DFT results

HSE06 predicts that interstitial C in beta-trisilicon tetranitride (charge +1, spin 1/2, about C1 symmetry, nucleus: C with 2 N at 1.36 to 1.50 Å and 1 Si at 1.82 Å, part of the defect and with the most spin) has an isotropic ¹³C hyperfine coupling a of 99.6 MHz, an axial ¹³C hyperfine coupling b (A∥ = a + 2b) of 71.4 MHz, a net spin on the atom (in its Voronoi cell) of 0.671 electrons, a net s spin on the atom (in its PAW sphere) of 0.027 electrons and a net p spin on the atom (in its PAW sphere) of 0.377 electrons.
PBEsol on HSE06 geometries predicts that a carbon divacancy in 4H-carborundum (4H polytype, charge -1, spin 1/2, on the quasi-cubic site of C and the quasi-cubic site of C, about C1 symmetry, nucleus: C with 4 Si at 1.88 Å, 1.88 Å from the atom with the most spin) has an isotropic ¹³C hyperfine coupling a of 14.8 MHz, an axial ¹³C hyperfine coupling b (A∥ = a + 2b) of 2.81 MHz and a net spin on the atom (in its Voronoi cell) of 0.032 electrons.
DD-PBE0 on HSE06 geometries predicts that a substitutional Al impurity in diamond (carbon) (charge +1, spin 1, about C3v symmetry, nucleus: C with 4 C at 1.53 to 1.55 Å, 2.35 Å from the atom with the most spin, mean of 9 alike) (remark: probably depends on the cell's size) has an isotropic ¹³C hyperfine coupling a of 5.30 MHz, an axial ¹³C hyperfine coupling b (A∥ = a + 2b) of 2.38 MHz and a net spin on the atom (in its Voronoi cell) of 0.033 electrons.
HSE06 gives a C substitutional on N in aluminium nitride (AlN) (charge +2, spin 1/2, about Cs symmetry, nucleus: C with 1 N at 1.59 Å and 4 Al at 1.95 to 2.30 Å, part of the defect and with the most spin) (remark: this charge is never the stable one; the ground state is unsure) an isotropic ¹³C hyperfine coupling a of 46.6 MHz, an axial ¹³C hyperfine coupling b (A∥ = a + 2b) of 55.9 MHz, a net spin on the atom (in its Voronoi cell) of 0.607 electrons, a net s spin on the atom (in its PAW sphere) of 0.017 electrons and a net p spin on the atom (in its PAW sphere) of 0.303 electrons.